DFT results

According to GGA-PBEsol, the Ag_Y defect in M-yttrium niobate (1 in 8) has a substitutional energy of 11.59 eV.
At the SevenNet-l3i5 (machine-learned potential) level, an orthorhombic copper(II) carbodiimide(100) slab in Cmcm, #63 (4.5 Å film) shows an E_surf of 0.47 J m⁻².